Computed values

Crystal & Symmetry & System & Theory & Remark & Result \\
\hline
Ti$_5$Cu$_3$ & P$\bar{4}$m2, No. 115 & - & PBEsol & without LO-TO splitting & highest Γ-point phonon frequency 286 cm^-1 \\
CaGa$_2$S$_2$Se$_2$ & Cccm, No. 66 & lattice parameters set to SrGa$_2$S$_2$Se$_2$ values & HSE06 & - & calculated E$_{gap}$ 3.23 eV \\
Nb8MoW & P-1 & - & PBEsol & - & electronic DOS in a window of about ±0.4 eV centered on the Fermi energy 1.127 states/eV per atom; Hill-averaged shear modulus G$_H$ 44.23 GPa; Young's modulus (Voigt–Reuss–Hill average) 123.6 GPa; ω$_{max}$(Γ) of the simulation cell 226.7 cm^-1; energy relative to the composition-weighted average of Nb$_4$Mo and Nb$_4$W in their I4/m forms 0.475 meV/atom; Poisson's ratio from the Hill-averaged bulk and shear moduli 0.398 \\
Ba$_2$Mg$_2$Te$_3$Se & Pm, No. 6 & - & SevenNet-l3i5 (machine-learned potential) & - & volume per atom 33.0 Å^3/atom \\
AgPb2Br5 & C2/c & at 1 GPa & r2SCAN & - & longest Pb bond length in the first coordination shell 3.475 Å; volume change -2.972 % \\
Zr$_3$TaC$_4$ & Cmmm, No. 65 & - & PET-OMAD-S (machine-learned potential) & - & volume per atom 12.2 Å^3/atom \\
ScZrRuIr & F$\bar{4}$3m, No. 216 & - & MACE-MPA-0 (machine-learned potential) & without LO-TO splitting & highest Γ-point phonon frequency 244 cm^-1 \\
La2P & Pnnm & - & HSE12s & - & volume per atom 33.6 Å^3/atom \\
BaRaSr$_4$S$_6$ & C2/m, No. 12 & - & PET-MAD-S 1.6 (machine-learned potential) & - & incompressibility 51 GPa \\
CsInW$_2$O$_8$ & P$\bar{3}$m1, No. 164 & - & r2SCAN & - & E$_f$ -2.26 eV per atom \\
PtNiCuAl3 & Amm2 & - & PBEsol & - & volume per atom 13.3 Å^3/atom \\
PtPdAl$_2$ & Fm$\bar{3}$m, No. 225 & - & HSE06 & doubtful: it includes the strain energy of another functional's geometry & E$_f$ -1.11 eV per atom \\